First-principles data

compound	system	functional	remark	E(pre-reaction complex) − E(surface) − E(gas-phase reactant) [eV]
α-cristobalite SiO2(101) surface with 4.9 single silanol groups/nm²	reaction O-GaMe2* + OH → O-GaMe(CH2)* + H2O (hydrogen abstraction by a radical; following O-H* + GaMe3 → O-GaMe2* + CH4; the grafted Ga is bonded to one O and one OH of the surface), 1.63 nm² surface cell	r2SCAN+rVV10	not checked against measurements; no other adsorption site was searched	-0.60